Computed values

compound; space group; theory; energy of formation [eV/atom]
Cs2 Ir1 Na1 O6; Fm-3m; MACE-MPA-0+D3(BJ) (machine-learned potential); -1.23
Al4 O10 Si1 Zr1; Amm2; r2SCAN; -3.21